Computed values

reaction Ru(C6H6)(chd)* → Ru(cyclo[CCHCHCHCHCH])(chd)* + H* on Ru(0001) precovered with 1.3 C6H6 per nm², 1.59 nm² cell, chd: 1,3-cyclohexadiene by RPBE//rev-vdW-DF2 (remark: the barrier may be too high, as the path starts above the reactants' lowest state; the clean surface's cell may differ in width) -> ΔE$_{a}$,app (covered − clean), with gas-phase reference states 0.55 eV
α-alumina (space group R$\bar{3}$c), cobalt interstitial defect ($\mathrm{Co_{i}}$), in the q = +3 charge state by DFT-r2SCAN (remark: such values missed their lab check, which had only other elements) -> initial-state Al 2p core-level binding-energy shift relative to the perfect crystal, averaged over 2 atoms 2.3 Å from the defect center 1.46 eV, initial-state Al 2p core-level binding-energy shift relative to the perfect crystal, averaged over 6 atoms 2.8 Å from the defect center 1.27 eV
4H-SiC(0001), with one H on each top Si atom, after adsorbing 12.2 H per nm², 0.98 nm² cell by r²SCAN+rVV10 (remark: a rebuilt layer, which a real surface needn't reach; from a provisional projection; on the hexagonally stacked one of this polytype's two terraces) -> bond-averaged ICOHP before surface treatment for the retained back bonds to silicon of a raised surface carbon atom binding 1 added H -7.02 eV, ICOHP_avg of retained C–Si back bonds following the modification step (lifted surface C coordinated by 1 introduced H) -7.16 eV
HCl attack on a Hf(OH)$_{2}$F-OHf(OH)$_{3}$ cluster representing HfO$_{2}$ with Hf–O bond rupture in aqueous medium, extra explicit H2O: 3, etchant: 1 mol/L, preassociated, pathway: metal binds incoming ligand first by ωB97M-V/C-PCM//B3LYP-D4 (remark: this method missed its lab check; includes the metal's uptake of water; the metal may hold too few waters; forms with a further bridge, which can be much lower, were left out) -> Gibbs free energy of the reactant complex relative to the separated reactants at 25 °C -157.6 kJ mol⁻¹, G$_{rel}$ of the 1st TS (forming Hf–Cl bond, 25 °C, zero at separated reactants) -146.0 kJ mol⁻¹, G(intermediate) − G(separated reactants) at 25 °C (bond intact, new non-aqua ligand on the metal) -213.4 kJ mol⁻¹, ΔG$_{TS2}$ relative to the free reactants (Hf-O breaking, T = 25 °C) -144.1 kJ mol⁻¹, ΔG of the product complex vs. separated reactants (25 °C) -156.3 kJ mol⁻¹
reaction Al(hfac)* → Al* + hfac* on Rh(111), hfac: hexafluoroacetylacetonate by harmonic transition-state theory on RPBE//rev-vdW-DF2 -> log10 of the forward rate constant in s⁻¹ at 200 °C -3.6, log10 of the forward rate constant in s⁻¹ at 300 °C -0.7, log10 of the forward rate constant in s⁻¹ at 400 °C 1.3, log10 k$_{b}$ (s⁻¹ per site, unit coverages) at 300 °C 10.5
gas-phase reaction Sc(iPr-fmd)3 → Sc(iPr-fmd)2 + iPr-fmd, iPr-fmd: N,N'-diisopropylformamidinato by a collision-limit estimate on ωB97M-V//PBE0-D3(BJ) (remark: not checked against measurements) -> upper limit of log10 k∞ (k∞ in s⁻¹) at 200 °C -29.7, upper limit of log10 k∞ (k∞ in s⁻¹) at 300 °C -20.5, upper limit of log10 k∞ (k∞ in s⁻¹) at 400 °C -14.0
Br in place of one Mo atom 4.1 Å below the Si-terminated Mo3Si(110) surface by BEEF-vdW on rescaled rev-vdW-DF2 geometries (remark: the same calculation in rev-vdW-DF2 missed its lab check on pure metals) -> substitution energy of Br for Mo (Br referenced to gas-phase HBr minus ½ H$_{2}$, Mo to solid Mo) 4.95 eV
the gas-phase dissociation MoCpCl(CO)⁺ → MoCpCl⁺ + CO by ωB97M-V//ωB97X-D3(BJ) (remark: not checked against measurements; a ground state's spin is unsure) -> E$_{diss}$ at 0 K 1.00 eV
water-solvated cation C$_{2}$H$_{6}$NO$_{2}$⁺, singlet, protonated at O on N, amide N and carbonyl O; ligand, in any protonation state: acetohydroxamate by B3LYP-D4/C-PCM with no outer waters -> highest harmonic frequency 3666 cm^-1
Ti_i (intralayer) in free-standing monolayer 2H-MoS$_{2}$ by DFT-HSE06 (remark: the same atoms are lower as another defect; not checked against measurements) -> binding energy of the free neutral atom to the sheet (positive if bound) 0.66 eV
a-InGaZnO$_{4}$ (low density, 5.24 g/cc), Ga atom (neighbours O at 1.85, 1.86, 1.88 and 1.91 Å; nearest metal Ga at 3.00 Å; 4.52 Å from the defect) at an O vacancy (charge +1; the missing O was bonded to 2 Ga and 1 Zn; nearest metals Ga at 1.6 Å, Ga at 1.8 Å, Zn at 2.0 Å, Zn at 3.1 Å and Ga at 3.7 Å) by LAK on r²SCAN geometries (remark: a learned potential made the glass; this form is never the stable one in HSE06) -> local s spin magnetization inside the PAW sphere 0.003 electrons, n$_{p}$↑ − n$_{p}$↓ within the atomic PAW sphere 0.004 electrons, net spin of d character in the atom's projector augmented-wave sphere 0.002 electrons
reaction cyclo[CH2CH2CH2CH2CH2]* → cyclo[CH2CH2CH2CH2CH]* + H* on N-terminated ε-TaN(10-11) by rev-vdW-DF2 (remark: this method missed its lab check) -> forward barrier E$_{a}$,fwd, referenced to the adsorbed reactant 0.31 eV, E$_{a}$,app (from the gas-phase reactant) -0.47 eV
cobalt disilicide (space group Fm$\bar{3}$m), off-center F on Co's site by DFT-r2SCAN -> defect relaxation volume (192-site supercell) 7.4 Å3, separation between the defect atom and its nearest Si neighbour 1.84 angstrom, Δr(F), displacement of the defect atom from the site centre 1.00 angstrom, Bader charge on the F point-defect atom -1.00 e
diamond cubic Si (space group Fd-3m), B on Si's site next to In on Si's site, charge -1, C3v symmetry, atom: the defect's B, with 3 Si and 1 In as neighbours by DFT-r2SCAN -> ω$_{E}$ (stiffest axis, all other atoms clamped) 605 cm^-1, Einstein wavenumber along the intermediate principal axis (all other atoms fixed) 597 cm^-1, lowest vibrational wavenumber from the single-atom partial Hessian (all other atoms frozen) 425 cm^-1
clean p(2×2)-reconstructed Si$_{0.5}$Ge$_{0.5}$(100) surface with asymmetric dimers, C atom (bonded to H, N and C; one of 2 alike) of intact adsorbed pyridine, coverage 0.82 × 10¹⁴ cm⁻² by r²SCAN ΔSCF on r²SCAN+rVV10 geometries (remark: one random arrangement of the alloy; less sure, as electrons probably drifted into a level that the hole pulls down) -> carbon 1s ionisation energy referred to the adsorbate-free surface's vacuum level after calibration against a single measured line 290.85 eV
SiF$_{2}$I$_{2}$ adsorbed on the Co/Si-terminated CoSi(100) surface by detailed balance with unit sticking on optB88-vdW//rev-vdW-DF2 (remark: the same calculation in rev-vdW-DF2 missed its lab check on binding energies) -> log10(k$_{des}$/s⁻¹) at 200 °C 4.1, log10(k$_{des}$/s⁻¹) at 300 °C 6.3, log10(k$_{des}$/s⁻¹) at 400 °C 7.8